Calculated properties

La3 Mn1 O6 S3 W1 [P63/m, No. 176] by r²SCAN shifted to the HSE06 gap -> refractive index for 589 nm light polarised normal to the c axis 2.58, n_c(589 nm) 3.28